O diffusion along the coincidence interface of Cu(111) with N-terminated wurtzite AlN(000-1) (matched at 13:9 surface cells, rotated by 13.9°, AlN strained by -2.2% and -2.2%) was studied in RPBE (remark: the same calculation in r2SCAN missed its lab check; an idealized interface; the cell's two interfaces act on each other across the thin layer), where its energy of O in the substitutional position above its ground-state configuration there equals 0.00 eV.

Within RPBE on r²SCAN geometries, an Au atom occupying a Zr lattice site (Au(Zr)) in ZrC in Fm3̄m, No. 225 (remark: not checked against measurements) is found to have a dissolution energy of Au with elemental bulk Au and Zr as reference states of 6.79 eV.

Within ωB97X-D3(BJ), the product complex of the gas-phase ligand exchange Co(Me-amd)2 + Al(CH3)3 → Co(Me-amd)(CH3) + Al(Me-amd)(CH3)2 (quartet; Me-amd: N,N'-dimethylacetamidinate) is found to have an Al-N bond distance (bond that forms during the reaction) of 1.96 Å and a Mayer bond order for the aluminum–nitrogen bond established in the course of the reaction of 0.55.

A Ga atom (bonded to 4 O at 1.81 to 1.91 Å) in amorphous 1:3:6 indium-gallium-zinc oxide (quenched, defect-free, sample ID 5) was studied in LAK on r²SCAN geometries (remark: such values missed their lab check; a learned potential made the glass; the sign means little, as η is near 1), where its NQCC C_Q for Ga-71 equals 17.7 MHz.

The band of the Si-N stretch of NH2 bonded to Si (mixed with the motion of the slab's own bonds; 4 modes per cell) at the reacting site before the step Ru(chd)(CO)3 → Ru(chd)(CO)2* + CO (chd = 1,3-cyclohexadiene) on β-Si₃N₄(0001) functionalized with NH₂ at 6.0/nm² and NH at 6.0/nm² (computational cell 1.5 nm² in area) was studied in rev-vdW-DF2 (remark: such values missed their lab check in r2SCAN+rVV10), where its harmonic vibrational frequency (intensity-weighted average) equals 808 cm-1.

Within r2SCAN, an O atom (bonded to 1 In and 2 Ga; 3.01 Å from the defect) at an O vacancy holding one H (charge +1; as H on metal; the missing O was bonded to 4 Ga; nearest metals Ga at 1.9 Å, Ga at 2.1 Å, Ga at 2.5 Å, Ga at 2.7 Å and Ga at 3.0 Å) in amorphous In-Ga mixed oxide with a molar In-to-Ga ratio of 1:5 (remark: such values missed their lab check; a learned potential made the glass; the structure isn't a minimum in HSE06; includes a lasting rearrangement of the glass) is found to have a ¹⁷O C_Q of 5.34 MHz and an asymmetry parameter η of the electric field gradient tensor of 0.58.

A Ti atom (bonded to 5 N at 1.97 to 2.12 Å and 1 F at 2.37 Å; bonded to the added F; 2.2 Å into the electrode from the electrode's outer plane) at interstitial F (2.3 Å into the electrode from the electrode's outer plane) in a stack of TiN(001)/m-HfO₂(010)/TiN(001) stack was studied in r2SCAN (remark: one small model of the interface; the stack has a lower, rebuilt form; includes a wider rearrangement of the stack; atoms move off their sites), where its ground-state net Bader charge on the titanium atom equals 1.78 e.

Within optB88-vdW//rev-vdW-DF2, RuCl₂(CO)₃ on Ru(0001) with 23.6 preadsorbed B atoms per nm² (slab area 1.02 × 10⁻¹⁴ cm² per cell) (remark: the same calculation in rev-vdW-DF2 missed its lab check on clean surfaces; the surface itself rearranges; the layer has a lower arrangement that the search missed; the search may have missed a lower arrangement of the layer) is found to have an energy of adsorption (negative = exothermic) of -2.61 eV.

Within HSE06, near-interface As vacancy in Al₂O₃/In₀.₅Ga₀.₅As(110) (distance into In₀.₅Ga₀.₅As from interface 1 of 3.1 Å, interface 1 being the upper (110) face of In₀.₅Ga₀.₅As against Al₂O₃, neighbours 2 Ga + 2 In) (remark: one site in one model) is found to have a net spin magnetic moment in charge state 0 of 1 Bohr magnetons, a minimum cross-vacancy Ga-In distance, q = 0 of 2.96 Å and a peak single-atom spin from Hirshfeld population analysis, on In, in the 0 charge state of 0.24 Bohr magnetons.

Within r²SCAN with half a core hole, an O atom (neighbours Zn at 1.95 Å (which has 3 O), Zn at 1.95 Å (4 O), In at 2.08 Å (5 O); 3.38 Å from the defect) at an O vacancy (charge 0; the missing O was bonded to 1 In, 1 Ga and 2 Zn; nearest metals In at 1.9 Å, Zn at 2.0 Å, Zn at 2.2 Å, Ga at 2.3 Å and Zn at 3.6 Å) in amorphous InGaZnO4 of low density (5.53 g/cm³) (1 eV broadening, energy scale calibrated to ZnO's measured peak) (remark: such values missed their lab check; a learned potential made the glass) is found to have a photon energy at which the O K-edge absorption cross section first reaches 0.25 Mb of 530.64 eV, an O K-edge XAS intensity-weighted average energy (IWAE, 528–548 eV) of 538.19 eV, an O K-edge NEXAFS peak position (1st of 2) of 537.5 eV and a hν at the 2nd of 2 O K-edge absorption maxima of 545.6 eV.

TiBr4 adsorbed on Al-terminated Al3Ti(110) precovered with 7.1 CH3 per nm² (1.4 nm² cell) was studied in RPBE//rev-vdW-DF2 (remark: the same calculation in rev-vdW-DF2 missed its lab check on clean surfaces; an adsorbed state may be short-lived; the program warned about an electronic state; the layer has a lower arrangement that the search missed; the search may have missed a lower arrangement of the layer; the layer is metastable; it binds differently on the clean surface), where its shift in adsorption energy vs. the clean surface (positive if weaker) equals 1.22 eV.

The etch step (*NH)(*O)2SiF + H2O(g) → (*O)2SiF(OH)···*NH2 (H2O adding across the Si-N back bond; NH in place of one of the site's O neighbours) on α-cristobalite SiO2(101) with 4.9 single silanols per nm² (1.63 nm² cell) was studied in rev-vdW-DF2//r²SCAN+rVV10 (remark: r2SCAN+rVV10 missed its lab check on barriers), where its barrier height measured from the adsorbed state equals 1.46 eV, its ΔETS (relative to the separated reactants) equals 0.83 eV and its transition-state energy relative to the final state, ETS − EFS equals 0.94 eV.

A surface Hf atom (bonded to 4 O and 2 F, and to O of the adsorbate; 1.0 Å below the adsorbate-free surface's top heavy atom) beside intact adsorbed RuO4 on fluorinated monoclinic HfO2(001), with 7.6 bridging F per nm² (coverage 0.95 per nm²) was studied in HSE06 ΔSCF on r²SCAN+rVV10 geometries (remark: its lab check passed, but had no case like this; one of several forms of this termination; the surface is metastable, as it has a lower form; less sure for a transition metal in a compound), where its Hf 4f7/2 binding energy shift relative to the substrate peak equals 0.15 eV.

Within r²SCAN with a full core hole, a random O atom in amorphous Ga-Zn mixed oxide with a molar Ga-to-Zn ratio of 1:1 (defectless) (remark: such values missed their lab check; a learned potential made the glass) is found to have a ⟨E_onset⟩ of the O K edge (mean of 64 sites, σ_abs = 0.25 Mb, broadening 1 eV, aligned to exp. ZnO peak) of 532.47 eV, a lowest site-resolved O K-edge NEXAFS onset (64 sites, threshold of 0.25 Mb, spectra broadened by 1 eV and calibrated to the experimental peak of ZnO) of 531.66 eV, a 64-site maximum of the O K-shell photoabsorption threshold Eth (0.25 Mb crossing, 1 eV smearing, calibrated to the experimental ZnO peak position) of 533.22 eV, a SD (1σ) of the O K-edge XANES onset energy over 64 sites of 0.34 eV, a mean E_onset at the O K edge (27 sites bonded to 2 Ga + 1 Zn, threshold 0.25 Mb, broadening 1 eV, calibrated to expt. ZnO peak) of 532.55 eV and a mean E_onset at the O K edge (5 sites bonded to 2 Ga + 2 Zn, threshold 0.25 Mb, broadening 1 eV, calibrated to expt. ZnO peak) of 532.63 eV.

A surface Al atom (bonded to 4 O, and to Cl of the adsorbate; 1.0 Å below the adsorbate-free surface's top heavy atom) beside intact adsorbed BCl3 on bare a-Al₂O₃ (adsorbed at an areal density of 0.90/nm²) was studied in HSE06 ΔSCF on r²SCAN+rVV10 geometries (remark: its lab check passed, but had no case like this; one small patch, and a learned potential made the glass; at best metastable, as a reacted form is lower; a bond of the surface opens), where its Al 2p3/2 binding energy shift relative to the substrate peak equals 0.95 eV.

An O atom (bonded to 3 In and 1 Zn; 3.51 Å from the defect) at an O vacancy (charge +2; the missing O was bonded to 2 In and 1 Zn; nearest metals Zn at 2.2 Å, In at 2.6 Å, In at 2.6 Å, Zn at 2.9 Å and In at 3.1 Å) in amorphous 3:1:2 indium-gallium-zinc oxide was studied in r2SCAN (remark: such values missed their lab check; a learned potential made the glass), where its ¹⁷O C_Q equals -1.72 MHz and its asymmetry parameter η of the electric field gradient tensor equals 0.36.